[HSE] wurtzite AlN [P6₃mc], Fe interstitial defect, charge q = 0, 2S = 2: distance between Fe and its 3 nearest N neighbours = 2.03 Å, Fe–N bond-stretching stiffness for each of the 3 N atoms closest to Fe = 9.6 eV/Å², distance between Fe and its 3 nearest Al neighbours = 2.27 Å, Fe–Al bond-stretching stiffness for each of the 3 Al atoms closest to Fe = 6.8 eV/Å², Fe–Al distance (4th to 6th nearest Al atoms) = 2.27 Å, bond-stretching force constant k between Fe and its 4th through 6th closest Al atoms = 7.4 eV/Å²